{"compound": "IGZO (ZnInGaO4)", "space_group": "#160", "system": "erbium atom occupying a zinc lattice site (Er_Zn)", "method": "DD-RSH-CAM + a hydrogenic model with r²SCAN's band mass", "remark": "the host's gap may be too wide; this method missed its lab check; 4f levels left out", "transition level ε(+/0) measured from the VBM [eV]": 4.44, "transition level ε(+/0) measured down from the CBM [eV]": 0.03}
{"compound": "substitution of H2O in [VCl(H2O)5]²⁺ by Cl⁻ to give [VCl2(H2O)4]⁺ in water", "method": "ωB97M-V/SMD//B3LYP-D4 with no outer waters", "remark": "this method missed its lab check; the method's mean absolute error on like measurements is 8.1 log units", "log10 of the stability constant at 25 °C": 7.9, "ΔG° of reaction at 25 °C [kJ/mol]": -44.8}
{"compound": "bare rutile TiO2(110)", "system": "C atom (in C3H9Si; bonded to 3 H and Si; C-Si 1.87 Å) of the adsorbed product of the step SiMe3(NMe2) → SiMe3* + NMe2*, coverage 0.87 per nm²", "method": "r²SCAN on r²SCAN+rVV10 geometries", "remark": "the product may have lower forms", "ground-state partial charge on C from Bader analysis [e]": -0.73, "Bader atomic charge q(C) in the core-hole final state, hole charge counted [e]": -1.38, "Bader electrons gained by the adsorbate upon core-hole creation (overestimates the charge transfer)": 0.10}
{"compound": "the gas-phase ion-pair formation e⁻ + AlCl(NHtBu) → AlCl⁻ + NHtBu⁺ (rearranged) + e⁻", "method": "r²SCAN-D4//ωB97X-D3(BJ)", "remark": "not checked against measurements", "thermochemical threshold at 0 K [eV]": 7.09}